Computed values

According to LC-ωPBE-D3(BJ)/SMD//B3LYP-D4 with no outer waters, the equilibrium [Ag(C3H2O4)(H2O)2]⁻ + C3H2O4²⁻ ⇌ [Ag(C3H2O4)2]³⁻ + 2 H2O in aqueous solution (ligand, in any protonation state: malonate) (remark: the same calculation in ωB97M-V/SMD missed its lab check; the method's mean absolute error on like measurements is 10.4 log units) has a log10 K_assoc at T = 25 °C of 3.6.
At the r²SCAN-D4/SMD//B3LYP-D4 with no outer waters level, [Cr(NH2OH)(H2O)5]³⁺(aq) + NH2OH(aq) ⇌ [Cr(NH2OH)2(H2O)4]³⁺(aq) + H2O (ligand, in any protonation state: hydroxylamine) (remark: the same calculation in ωB97M-V/SMD missed its lab check; the method's mean absolute error on like measurements is 10.1 log units) shows a log10 K_assoc at T = 25 °C of 8.3.